crystal; symmetry; case; functional; remark; net spin magnetization integrated over the cell [μ_B]; max. atomic spin moment ms [μ_B]
monoclinic GeSiN2O; Cm, monoclinic; neutral germanium vacancy (V_Ge), periodic cell with 30 atoms; PBEsol; -; 4; 0.673
Co3O4; Fd-3m; neutral Co vacancy (6-fold site), 28-atom cell; PBEsol; doubtful; 0.002; 2.091
WS2; P63/mmc; Cl substituting for S, 1 in 16; PBE; doubtful; 0.158; 0.043
beta-silicon nitride; -; carbon replacing nitrogen (C_N) (site 1 of 2), 1-in-16 replacement; LAK; -; 1; 0.398